DFT (r2SCAN) gives triclinic LiSmW2O8 (space group No. 2) (remark: 4f moments left out) a net magnetic moment μ of 0.00 μ_B/atom.
DFT (r2SCAN) predicts that orthorhombic Pd2Ga (space group No. 62) has a rigidity modulus of 48 GPa and a modulus of elasticity of 132 GPa.
a hydrogen-like model (on r2SCAN's band mass) predicts that a F interstitial defect (F_i) in rhombohedral GaAlSbAs (space group No. 160) (remark: a hydrogen-like estimate) has an acceptor ionization energy of 0.05 eV and an energy separation between the deepest defect level and the nearest band edge of 0.05 eV.
DFT (r2SCAN) predicts that orthorhombic Ca2PN3 (space group No. 64) has a ρ of 3.38 g/cc, a formation energy with respect to competing phases of -228 meV per atom and a cohesive energy of 4.98 eV/atom.
DFT (r2SCAN) predicts that monoclinic ZrSnO4 (space group No. 13) has a K0 of 183 GPa.
r2SCANh gives cubic ZrSi26C27 (space group No. 216) a mean atomic volume of 10.5 A^3/atom.
DFT (r2SCAN) gives fcc Sc a ρ of 2.93 g/cc, a cohesive energy of 3.96 eV/atom and a N(EF) of 0.969 per eV per atom. Measurements on Sc (P63/mmc) find a cohesive energy of 3.93 eV per atom. Measurements on Sc (hexagonal, P63/mmc) find a density of 2.99 g/cm³ (298 K).
r2SCAN, against HSE06's band edges gives Mn on the Hf site (Mn_Hf) in tetragonal MgHfN2 (space group No. 141) an acceptor ionization energy of 1.40 eV and an energy separation between the deepest defect level and the nearest band edge of 0.38 eV.